Calculated properties

bromellite (BeO), point defect B_O, charge state -3, free-carrier scattering neglected, defect concentration 1 × 10²⁰ cm⁻³; r²SCAN + T-matrix and Boltzmann transport (remark: this method missed its lab check on dopants that give free carriers); average mass-only phonon-defect scattering rate at 3 THz: 0.015 ns⁻¹; average mass-only phonon-defect scattering rate at 4 THz: 0.048 ns⁻¹; average mass-only phonon-defect scattering rate at 6 THz: 0.24 ns⁻¹; average mass-only phonon-defect scattering rate at 8 THz: 0.79 ns⁻¹; average mass-only phonon-defect scattering rate at 12 THz: 6.8 ns⁻¹; average mass-only phonon-defect scattering rate at 16 THz: 11 ns⁻¹
MoCl4* dissociation to MoCl3* + Cl* on the (110) face of Si-terminated Mo3Si carrying 3.7 N(CH3)2 per nm², periodic surface cell of 1.35 square nanometres; rev-vdW-DF2 (remark: this method missed its lab check on clean surfaces' barriers; the layer rearranges into a higher form than its reference, and a lower one may exist; the search may have missed a lower arrangement of the layer); transition-state energy relative to the adsorbed reactant: 0.54 eV; transition-state energy relative to the gas-phase reactant: -2.23 eV; change in apparent activation energy relative to the clean surface, both measured from the gas phase: 0.93 eV
amorphous indium-zinc oxide (1:1 In:Zn), In atom (bonded to 6 O; 3.16 Å from the defect) at interstitial H (charge -1; as H on metal; nearest metals Zn at 1.6 Å, Zn at 1.6 Å, In at 2.9 Å, In at 2.9 Å and In at 3.2 Å); r2SCAN meta-GGA (remark: such values missed their lab check, which had only other elements; a learned potential made the glass; usually not the lowest form at this charge; includes a lasting rearrangement of the glass); C_Q(¹¹⁵In): -154 MHz; η_Q: 0.64
gaseous SnMe(OH)2, name: dihydroxo(methyl)tin; binary-encounter-Bethe (BEB) theory on G0W0 levels//ωB97X-D3(BJ) (remark: not checked against measurements); electron kinetic energy at the ionisation cross-section peak (E_peak): 76 eV